At the LDA (VWN) level, GeSb (germanium antimonide) in Fm3̄m shows a DOS at the Fermi level of 0.540 states/eV per atom and an average Fermi velocity of 14.01 10⁵ m/s.